DFT results

Formula  Space group  Case  Functional  Remark  Result
unsupported (011) nanosheet comprising 12 cationic layers of orthorhombic Pca21-HfO2  -  polar axis along c, clean surfaces  r²SCAN+rVV10  not checked against measurements; it may have no barrier to the lower form; only metastable; the k-mesh can miss a band edge  electron affinity (EA) based on the bulk conduction band edge, on the face with positive polarisation charge -0.33 eV
product complex of the vapor-phase ligand redistribution MoOCl4 + Ga(CH3)3 → MoO(CH3)Cl3 + Ga(CH3)2Cl  -  spin singlet  ωB97X-D3(BJ)  -  molar entropy at 298 K and 1 bar referenced to the isolated reactants -175.3 J/(mol K); d(Cl–Ga) of the additional bond between the reactants 2.40 Å; Mayer bond order of the additional Cl–Ga bond between the two reactants 0.45; sum of Hirshfeld charges on the atoms of the first reactant -0.07 e
(2×1) Si(100) with Cl on every dimer atom, one each  -  etch step (*Si)SiCl3 + Br(g) → *Si• + SiBrCl3(g) (Br• breaking the last Si-Si back bond; once the site has reacted with 2 Cl2), A = 1.18 nm² per surface cell  HSE06-D3(BJ)//r²SCAN+rVV10  not checked against measurements; includes the strain of a crowded layer; without the halogen atom's spin-orbit coupling  reactant adsorption energy before reaction (negative means binding) -0.25 eV; reaction energy ΔE = E(separated products) − E(separated reactants) -3.57 eV
HfZrO4  P21  Pd on Zr's site, an ordered alloy  r²SCAN  the spin is unsure  no. of unpaired e⁻ (charge +3) 1; no. of unpaired e⁻ (charge +2) 0.0; no. of unpaired e⁻ (charge 0) 0.0; no. of unpaired e⁻ (charge -1) 1; no. of unpaired e⁻ (charge -3) 1; no. of unpaired e⁻ (charge -4) 0.0
amorphous InGaO_x (In/Ga = 1/2)  -  In atom (bonded to 5 O and 1 H; to 6 O without the defect; 1.92 Å from the defect) at an O vacancy holding two H (charge 0; as two H on metals; the missing O was bonded to 1 In and 2 Ga; nearest metals Ga at 2.0 Å, Ga at 2.2 Å, In at 2.3 Å, Ga at 2.8 Å and Ga at 3.5 Å)  LAK on r²SCAN geometries  such values missed their lab check, which had only other elements; a learned potential made the glass; the sign means little, as η is near 1  C_Q (e²qQ/h) of ¹¹⁵In -179 MHz
amorphous Al2O3/amorphous InGa3Zn2O8 heterostructure  -  O atom (bonded to 3 Al at 1.77 to 1.80 Å; 2.5 Å from the defect's centre; 3.7 Å into the amorphous Al2O3 from the interface) at interstitial O (charge -2; 2.8 Å into the amorphous Al2O3 from the interface) in a stack  HSE06 ΔSCF  atoms' shifts narrowly missed their lab check; one small model of the interface; includes a wider rearrangement of the stack  O 1s CLS vs. the same atom with the defect absent -0.98 eV
reaction of gaseous Mo(PF3)6 with 2 SiH3N(CH3)2(g) to give solid MoSi2, 6 PF3(g), 2 CH3NCH2(g) and 4 H2(g)  -  -  r²SCAN+rVV10//rev-vdW-DF2  this method missed its lab check, putting depositions too far uphill  E_elec(products) − E_elec(reactants) 5.80 eV; ΔrG at 200 °C, pi = 1 bar for every gas -1.34 eV; ΔrG at 300 °C, pi = 1 bar for every gas -2.64 eV; ΔrG at 400 °C, pi = 1 bar for every gas -3.93 eV
2×1-reconstructed (100) face of germanium with one hydrogen atom chemisorbed on every dimer atom  -  band of the scissor of CH2 bonded to C and N (mixed with the antisymmetric deformation of CH3 bonded to C; 3 modes per cell) at the reacting site after the step Ge-H* + Hf(NEtMe)4 → Ge-Hf(NEtMe)3* + HNEtMe, A_cell = 1.3 nm²  PBEsol  not checked against measurements; the product may have lower forms  infrared intensity per cell for polarization perpendicular to the surface 0.9 km/mol